crystal  space group  case  theory  remark  result  observed
monoclinic RhMg2  C2/m  -  r2SCAN meta-GGA  -  density of states within about 0.4 eV of the Fermi level 0.317 states/eV per atom  -
tetragonal CdPb6Se7  I4/mmm  -0.5% biaxial strain parallel to (110)  SCAN  -  calculated smallest direct gap 0.723 eV  -
monoclinic InK2TlCl4  P2/m  -  PET-OMAD-S (machine-learned potential)  -  bulk modulus 21 GPa  -
tetragonal AgNiCo  I4mm  -  GGA-PBEsol  without LO-TO splitting  top optical phonon 264 cm⁻¹  -
cubic Hg3MgTe4  P-43m  -  r2SCAN meta-GGA  without LO-TO splitting  top optical phonon 242 cm⁻¹  -
tetragonal GaAg2Y3  P4/mmm  -  HSE12s  -  volume 23.9 Å³ per atom  -
rhombohedral Al4C3  R-3m  uniaxial strain ∥ [1-100]: -4.5%, transverse dimensions constant  SCAN  -  calculated band gap 1.18 eV  unstrained Al4C3 (R-3m): band gap 3.0 eV (approximate value)
orthorhombic Sr3AsBi  Pmmn  -  rev-vdW-DF2  -  energy of formation -1.05 eV per atom  -